Computed values

Formula, Case, Method, Remark, Result
"Ru(0001), with a quarter layer of O in hcp hollows (2×2)", "C atom (bonded to 3 H and C) of intact adsorbed BuPO3H2, coverage 0.57 per nm²", r2SCAN ΔSCF on r2SCAN+rVV10 geometries, "its lab check passed, but had no case like this", "C 1s core-level binding energy (CLBE, Fermi-level reference, aligned to one measured peak) 284.15 eV"
α-cristobalite SiO2(101) with 4.9 single silanols per nm², "C atom (in C10H10O3Sc; bonded to H, 2 C and Sc; C-C 1.41 to 1.42 Å, C-Sc 2.45 Å; one of 5 alike) of the adsorbed product of the step O-Sc(C5H5)2* + O3 → O-Sc(C5H5)(C5H5O3)* (earlier: ScCp3 binds at O-H and loses Cp as CpH), coverage 0.61 per nm²", HSE06 ΔSCF on r2SCAN+rVV10 geometries, "its lab check passed, but had no case like this; the product may have lower forms", "C 1s binding energy (referenced to the vacuum level of the adsorbate-free surface, calibrated to one measured line) 289.83 eV"